Calculated properties

1. orthorhombic Co₄Ni₃Cu [Pmmm, No. 47], 2 GPa: LDA unit-cell parameter a 3.391 Å, lattice parameter b 3.502 Å, c 6.786 Å, crystallographic density Dx 9.795 g/cm3, average nearest-neighbor distance ⟨dNN⟩ 2.391 Å, shortest Cu nearest-neighbour distance 2.420 Å
2. hexagonal ScBi₂AlO₆ [P6̄m2, No. 187]: LDA elastic tensor component C33 242.0 GPa, elastic tensor component C44 84.77 GPa, ν (Hill average) 0.355, vL (polycrystal) 5.652 km/s, S-wave velocity of the polycrystalline material 2.677 km/s, elastic-constant Debye temperature TD 377.3 K
3. LiNbO2 [P63/mmc], -2% biaxial strain in the (11-20) plane: GW (G0W0 from PBE) computed band gap Eg 2.25 eV
4. cubic Pb₂CaMoO₆ [Fm3̄m, No. 225]: GGA-PBE softest optical mode frequency at q = 0 (negative if unstable) -191.1 1/cm
5. rhombohedral Li₄PCl [R3̄m, No. 166], biaxially strained by +2% in the (0001) plane: MACE-MPA-0 (machine-learned potential) strain energy 4.097 meV/atom, mean in-plane normal stress in the tension-positive convention 1.640 GPa
6. molybdic anhydride, two-dimensional crystal, -1.6% equibiaxial in-plane strain: TPSS ionization energy 8.45 eV
7. CuAu-ordered GaAs₀.₅Sb₀.₅: LDA softest optical mode frequency at q = 0 (negative if unstable) 60.29 1/cm
8. indium(II) selenide, two-dimensional crystal, +2% equibiaxial in-plane strain: LDA E_vac − E_CBM 4.72 eV
9. PbZnI4 [P3m1]: PBEsol+D3 mh* (harmonic average over directions) 0.657 m₀
10. rock salt yttrium(III) nitride [Fm3̄m, No. 225]: HSE computed band gap Eg 1.14 eV [experiment: band gap = 1.5 eV]
11. trigonal lutetium(III) fluoride [P3̄m1, No. 164]: LDA volume 13.1 Å³ per atom
12. rhombohedral Sc₂InAl₂N₅ [R3m, No. 160]: r²SCAN mh* (harmonic average over directions) 0.648 m₀
13. monoclinic Mg₃Zn₅SSe₇ [Pm, No. 6], +3% biaxial strain in (010), no Poisson relaxation: GGA-PBE mh* (harmonic average over directions) 0.305 m₀, strain energy 15.50 meV/atom, mean in-plane normal stress in the tension-positive convention 3.308 GPa
14. trigonal SrSnCO [P3m1, No. 156]: rev-vdW-DF2 (remark: without LO-TO splitting) top zone-centre optical mode 502 1/cm
15. tetragonal lutetium orthotantalate [P4̄m2, No. 115], 15 GPa: GGA-PBEsol computed minimum direct band gap 2.491 eV
16. rhombohedral ordered Si₀.₅Ge₀.₃Sn₀.₂ [R3m, No. 160]: GFN1-xTB (tight binding) GH 31.07 GPa, E_Hill 81.48 GPa, elastic tensor component C11 116.3 GPa, elastic tensor component C12 50.38 GPa, elastic tensor component C13 44.48 GPa, elastic tensor component C33 136.5 GPa